Simulation summary

With ωB97X-D3(BJ), we obtain for gaseous RhCl(PF3)⁻ (doublet, anion of: chloro(trifluorophosphine)rhodium) a Hirshfeld charge q(Rh) of -0.10 e, a Hirshfeld charge q(Cl) of -0.53 e, a PF3 Hirshfeld charge of -0.37 e, a Rh Hirshfeld spin population of 1.03, a Cl Hirshfeld spin population of 0.01 and a Hirshfeld spin population on the trifluorophosphine ligand of -0.04. Calculations on gaseous RhH(chd) (name: (1,3-cyclohexadiene)hydridorhodium) with ωB97X-D3(BJ) yield a Hirshfeld charge q(Rh) of 0.22 e, a Hirshfeld atomic charge of the terminal H on the Rh centre of -0.17 e and a Hirshfeld charge on the 1,3-cyclohexadiene ligand of -0.05 e. Calculations on gaseous Rh(CO)2⁺ (singlet, cation of: dicarbonylrhodium) with ωB97X-D3(BJ) (remark: a ground state's spin is unsure) yield a Hirshfeld charge q(Rh) of 0.62 e and a Hirshfeld charge on each CO ligand of 0.19 e. Calculations on gaseous RhF5 (name: rhodium pentafluoride) with ωB97X-D3(BJ) yield a Hirshfeld charge q(Rh) of 0.99 e, a lowest net atomic charge on F from Hirshfeld population analysis of -0.25 e, a most positive F net atomic charge by Hirshfeld partitioning of -0.13 e, a Rh Hirshfeld spin population of 1.26, a min. Hirshfeld spin on one F atom of 0.07 and a maximum Hirshfeld net spin (α − β) at any one fluorine centre of 0.22. With ωB97X-D3(BJ), we obtain for gaseous Rh(NH2)(OAc)2⁺ (doublet, cation of: bis(acetato)(amido)rhodium) a Hirshfeld charge q(Rh) of 0.77 e, a net charge on the amido ligand from Hirshfeld population analysis of 0.28 e, a Hirshfeld charge on each acetato ligand of -0.02 e, a Rh Hirshfeld spin population of 0.33, a Hirshfeld spin population of the amido group of 0.65 and a Hirshfeld spin population on each acetato ligand of 0.01. Calculations on gaseous RhCl(CO)⁻ (doublet, anion of: carbonylchlororhodium) with ωB97X-D3(BJ) yield a Hirshfeld charge q(Rh) of -0.10 e, a Hirshfeld charge q(Cl) of -0.54 e, a net Hirshfeld charge on coordinated CO of -0.36 e, a Rh Hirshfeld spin population of 1.06, a Cl Hirshfeld spin population of 0.01 and a Hirshfeld spin population of the CO ligand of -0.06. With ωB97X-D3(BJ), we obtain for gaseous RhI⁻ (doublet, anion of: rhodium monoiodide) a Hirshfeld charge q(Rh) of -0.44 e, a Hirshfeld charge q(I) of -0.56 e, a Rh Hirshfeld spin population of 0.99 and an I Hirshfeld spin population of 0.01. Calculations on gaseous Rh(acac)⁺ (doublet, cation of: (acetylacetonato)rhodium) with ωB97X-D3(BJ) yield a Hirshfeld charge q(Rh) of 0.79 e, a Hirshfeld charge of the acetylacetonate ligand of 0.21 e, a Rh Hirshfeld spin population of 0.98 and a Hirshfeld spin population on the acetylacetonato ligand of 0.02. Calculations on gaseous RhHF2⁻ (doublet, anion of: difluorohydridorhodium) with ωB97X-D3(BJ) yield a Hirshfeld charge q(Rh) of 0.06 e, a Hirshfeld charge q(H) of -0.12 e, a Hirshfeld charge on each F atom of -0.47 e, a Rh Hirshfeld spin population of 0.91, a H Hirshfeld spin population of -0.02 and a per-atom F Hirshfeld spin population of 0.05. With ωB97X-D3(BJ), we obtain for gaseous Rh(O)H2 (name: dihydridooxorhodium) a Hirshfeld charge q(Rh) of 0.43 e, a Hirshfeld charge q(O) of -0.31 e, a Hirshfeld charge on each H atom of -0.06 e, a Rh Hirshfeld spin population of 0.52, an O Hirshfeld spin population of 0.50 and a per-atom H Hirshfeld spin population of -0.01. Calculations on gaseous Rh(hfac)(C2H4)⁻ (doublet, anion of: (ethylene)(hexafluoroacetylacetonato)rhodium) with ωB97X-D3(BJ) yield a Hirshfeld charge q(Rh) of 0.12 e, a Hirshfeld charge on the hexafluoroacetylacetonato ligand of -0.70 e, a net charge on the bound ethylene molecule from Hirshfeld population analysis of -0.43 e, a Rh Hirshfeld spin population of 0.92, a Hirshfeld spin population on the hexafluoroacetylacetonato ligand of 0.04 and a Hirshfeld spin population on the ethylene ligand of 0.05. Calculations on gaseous RhH2Cl⁺ (doublet, rearranged, cation of: chlorodihydridorhodium) with ωB97X-D3(BJ) (remark: a ground state's spin is unsure) yield a Hirshfeld charge q(Rh) of 0.75 e, a Hirshfeld charge on each H atom of 0.10 e, a Hirshfeld charge q(Cl) of 0.06 e, a Rh Hirshfeld spin population of 0.80, a per-atom H Hirshfeld spin population of 0.00 and a Cl Hirshfeld spin population of 0.19. With ωB97X-D3(BJ), we obtain for gaseous RhCl⁺ (quartet, cation of: rhodium monochloride) a Hirshfeld charge q(Rh) of 0.94 e, a Hirshfeld charge q(Cl) of 0.06 e, a Rh Hirshfeld spin population of 2.41 and a Cl Hirshfeld spin population of 0.59. Calculations on gaseous Rh(EtCp)(CO)2⁻ (doublet, anion of: dicarbonyl(ethylcyclopentadienyl)rhodium) with ωB97X-D3(BJ) yield a Hirshfeld charge q(Rh) of 0.17 e, a Hirshfeld charge of the ethylcyclopentadienyl group of -0.59 e, a Hirshfeld charge on each CO ligand of -0.29 e, a Rh Hirshfeld spin population of 0.45, a Hirshfeld spin population on the ethylcyclopentadienyl ligand of 0.22 and a Hirshfeld α − β electron population per carbonyl ligand of 0.18. With ωB97X-D3(BJ), we obtain for gaseous Rh(Me-amd)(C2H4)2⁺ (doublet, cation of: (N,N'-dimethylacetamidinato)bis(ethylene)rhodium) a Hirshfeld charge q(Rh) of 0.50 e, a Hirshfeld charge on the N,N'-dimethylacetamidinato ligand of 0.22 e, a Hirshfeld charge on each ethylene ligand of 0.14 e, a Rh Hirshfeld spin population of 0.70, a Hirshfeld spin population on the N,N'-dimethylacetamidinato ligand of 0.29 and a Hirshfeld spin population on each ethylene ligand of 0.01. With ωB97X-D3(BJ), we obtain for gaseous RhH3⁻ (doublet, anion of: rhodium trihydride) a Hirshfeld charge q(Rh) of -0.23 e, a lowest net atomic charge on H from Hirshfeld population analysis of -0.31 e, a most positive H net atomic charge by Hirshfeld partitioning of -0.15 e, a Rh Hirshfeld spin population of 1.01, a min. Hirshfeld spin on one H atom of -0.01 and a maximum Hirshfeld net spin (α − β) at any one hydrogen centre of 0.00. Calculations on gaseous RhF6 (name: rhodium hexafluoride) with ωB97X-D3(BJ) yield a Hirshfeld charge q(Rh) of 1.05 e, a Hirshfeld charge on each F atom of -0.17 e, a Rh Hirshfeld spin population of 1.76 and a per-atom F Hirshfeld spin population of 0.21. Calculations on gaseous RhCp(CO)2⁻ (doublet, anion of: dicarbonyl(cyclopentadienyl)rhodium) with ωB97X-D3(BJ) yield a Hirshfeld charge q(Rh) of 0.16 e, a Hirshfeld charge of the cyclopentadienyl ligand of -0.58 e, a Hirshfeld charge on each CO ligand of -0.29 e, a Rh Hirshfeld spin population of 0.46, a Hirshfeld spin population of the cyclopentadienyl (Cp) group of 0.21 and a Hirshfeld α − β electron population per carbonyl ligand of 0.15.